Computed values

| compound | space group | system | functional | remark | result |
|---|---|---|---|---|---|
| CsCuI3 | P63/mmc | - | PET-OMat-S (machine-learned potential) | - | volume 38.8 Å³ per atom |
| PdIr3Ge2Si2 | Pm | - | SevenNet-l3i5 (machine-learned potential) | without LO-TO splitting | highest-frequency Γ mode without LO–TO splitting 376 cm-1 |
| GaAl2AsSb2 | Pm | - | PW91 | - | hole conductivity effective mass (directional harmonic mean) 0.263 mₑ |
| VTe2 | - | sheet, +2% biaxial strain in its plane | HSE06 | - | largest local magnetic moment (spin contribution) 1.756 Bohr magnetons |